DFT results

r2SCAN+SOC run on tetragonal Ta-Au-Cu compound TaAu₂Cu (P4/mmm) finished: electronic DOS in a window of about ±0.2 eV centered on the Fermi energy = 0.479 states/eV per atom
r2SCAN meta-GGA run on rhombohedral palladium ruthenium fluoride PdRuF₆ (R3̄), +1% equibiaxial strain in (0001) finished: lattice constant a = 5.081 Å, c = 14.06 Å, density = 5.095 g/cm³, average distance from each atom to its closest neighbor = 1.955 Å, shortest Pd nearest-neighbour distance = 2.159 Å, longest center-to-vertex distance in the Pd coordination polyhedron = 2.159 Å
PET-OMAD-S (machine-learned potential) run on cubic Li-Rh-Pd-Zn compound LiRhPdZn (F4̄3m) finished: V/N = 12.9 Å3/atom
MACE-MPA-0 (machine-learned potential) run on tetragonal Ag₂TeI₄ (I4/m), -0.8% equibiaxial strain in (100) finished: energy relative to the unstrained structure = 0.329 meV/atom, average in-plane stress (tensile positive) = -0.167 GPa